DFT results

- delta-Pd2Al3, Li substitutional on Al (11-fold site), substituted fraction x = 1/18: GGA-PBEsol (remark: doubtful) ΔE_sub 0.78 eV